We ran rev-vdW-DF2 on Hf(CH₃)(ads) on HfN(100) with Hf/N termination and found that its shortest Hf–N bond length between adsorbate and surface is 2.08 Å, its shortest Hf(adsorbate)–Hf(surface) bond length is 3.07 Å, its shortest C–Hf bond length between adsorbate and surface is 2.52 Å, its r(Hf–C) within the adsorbate is 2.22 Å and its length of the longest C-H bond within the adsorbed species is 1.12 Å.